DFT results

## C diffusion in the Σ9 symmetric tilt grain boundary of fcc Cu with (221) boundary plane and [1-10] tilt axis
DFT (r2SCAN) results
remark: this method missed its lab check
energy of the substitutional C above the most stable state of C there: 0.65 eV
energy of the interstitial C above the most stable state of C there: 0.00 eV